formula	space group	system	method	IP [eV]
monoclinic MgSiO3(100) slab	C2/m	slab thickness = 20.7 Å	PBEsol	6.56